| compound | space group | case | method | vacuum work function [eV] |
|---|---|---|---|---|
| Sr2Mn3Bi2O2 | I4/mmm | (112) surface, ending in 3 Mn over Sr | DFT (r2SCAN) | 3.95 |